Computed values

formula	space group	case	theory	Bader charge of Ge (one atom 0.3 Å from the defect's centre) [e]	Bader charge of Ge (mean over 3 atoms 2.5 Å from the defect's centre) [e]	Bader charge of Ge (mean over 6 atoms 4.0 Å from the defect's centre) [e]	Bader charge of Ge (mean over 4 atoms 4.7 Å from the defect's centre) [e]	Bader charge of Ge (mean over 3 atoms 6.2 Å from the defect's centre) [e]
diamond-cubic Ge	Fd-3m	As on Ge's site next to interstitial F, at the measured lattice, charge 0	r²SCAN	0.41	0.03	0.12	0.03	-0.02